[r2SCAN+rVV10] BaCdSbH (space group P4/nmm, No. 129): mean electron effective mass = 0.19 electron masses
[DFT (r2SCAN)] Ta₄GeB (space group P4/mcc, No. 124): quadrupole coupling size (Ge) = 57.0 MHz, highest NQR line (Ge) = 9.50 MHz, field gradient Vzz (B) = 1.16 ×10²¹ V/m², field gradient's asymmetry (B) = 0.00, quadrupole coupling size (B) = 1.14 MHz, highest NQR line (B) = 0.571 MHz
[DFT (r2SCAN)] NaCaTlPb (space group F4̄3m, No. 216): formation energy = -0.4 eV per atom
[DFT (r2SCAN)] Sc₃Pd₅Zn (space group P6₃/mcm, No. 193): states at the Fermi level per eV per atom of its element (Sc 3d) = 0.64, states at the Fermi level per eV per atom of its element (Pd 4d) = 0.15, states at the Fermi level per eV per atom of its element (Zn 3d) = 0.013
[r2SCAN+rVV10] KHgICl2 (space group P21/m): nearest neighbours (Hg–Cl) = 2.50 Å, nearest neighbours (Hg–I) = 2.66 Å, nearest neighbours (K–Cl) = 3.11 Å
[r2SCAN+U] CoGa₂TeO₈ (space group Cmmm, No. 65): sizes of spin moments (with spin-orbit coupling, Co) = 0.81 μB
[DFT (r2SCAN)] Ca₂Sb₂O₆(O₂) (space group P1̄, No. 2): hole mass (along c) = 4.0 m_e, hole mass (at 6° from the normal to the bc plane) = 50 m_e
[DFT (r2SCAN)] BaZr₂As₂O (space group P4/mmm, No. 123): resistivity times mean free path along worst axis = 40.9 ×10⁻¹⁶ Ω m²
[r2SCAN+rVV10 shifted to the HSE06 gap] C₈H₁₃NO₂ (space group P2₁, No. 4): refractive index at 589 nm (at 43° from c) = 1.53, refractive index at 589 nm (along b) = 1.62, refractive index at 589 nm (at 36° from a) = 1.67
[DFT (r2SCAN)] CoPd2 (space group C2/m): elastic constant (C46) = 8.4 GPa
[r2SCAN+U] 2H-barium nickelate (space group P6₃/mmc, No. 194): mean Bader charge (Ba) = 1.65 e, mean Bader charge (Ni) = 1.48 e, mean Bader charge (O) = -1.04 e
[DFT (r2SCAN)] Mo₂MnGaN (space group P4/mmm, No. 123): colour CIELAB (L*) = 79, colour CIELAB (a*) = 0.00, colour CIELAB (b*) = 2, colour CIELAB (C*) = 2